First-principles data

SevenNet-l3i5 (machine-learned potential) predicts that Sn3Ge3N8 [P-6] has a shear modulus (VRH average) of 51.56 GPa, an E_VRH of 134.4 GPa, an elastic tensor component C11 of 180.6 GPa, an elastic tensor component C12 of 91.70 GPa, an elastic tensor component C13 of 57.23 GPa and an elastic tensor component C33 of 256.1 GPa.